According to DFT-PBE, triclinic In2Ga3AsN4 (P1, #1) (uniaxial strain ε = +2.4% along [001]) (remark: doubtful: the gap is so narrow that the bands may be inverted) has a hole effective mass (harmonic mean over directions) of 0.098 m₀.
According to DFT-r2SCAN, rhombohedral MgCdSn2O6 (R3, #146) (uniaxial strain ε = +1.5% along [0001]) has a hole effective mass (harmonic mean over directions) of 2.216 m₀, a total energy per atom referenced to zero strain of 1.222 meV per atom and a σ (uniaxial, tension positive) of 2.461 GPa.